Simulation summary

Formula & Space group & System & Method & Remark & Computed band gap [eV] \\
\hline
IrPTe & P213 & (001) surface, 15.1 Å film & DFT (LDA) & - & 0.3 \\
ytterbium disilicate & - & thin (110)-oriented layer, ~11 Å thick, outermost O replaced by Se & DFT-HSE06 & 4f levels left out & 4.6 \\
LaPdSi & I4$_1$md & - & DFT-HSE06 & - & 0.0 \\
ScBN2 & C2/m & (001) surface, 14.6 Å film & DFT-r2SCAN & doubtful: the gap is so narrow that the bands may be crossed or inverted & 0.0 \\